gaseous CF3OCF=CF2, name: perfluoro(methyl vinyl ether) by binary-encounter-Bethe (BEB) theory on Hartree-Fock orbitals with an ωB97M-V threshold (remark: not checked against measurements) → total cross section for ionization by electron impact at 12 eV 0.134 Å², total cross section for ionization by electron impact at 15 eV 0.388 Å², total cross section for ionization by electron impact at 20 eV 0.959 Å², total cross section for ionization by electron impact at 30 eV 3.80 Å², total cross section for ionization by electron impact at 50 eV 7.69 Å², total cross section for ionization by electron impact at 70 eV 9.54 Å²
gaseous GeS2, name: germanium disulfide by binary-encounter-Bethe (BEB) theory on Hartree-Fock orbitals with an ωB97M-V threshold (remark: not checked against measurements) → total cross section for ionization by electron impact at 12 eV 0.709 Å², total cross section for ionization by electron impact at 15 eV 2.62 Å², total cross section for ionization by electron impact at 20 eV 5.33 Å², total cross section for ionization by electron impact at 30 eV 8.43 Å², total cross section for ionization by electron impact at 50 eV 10.3 Å², total cross section for ionization by electron impact at 70 eV 10.3 Å²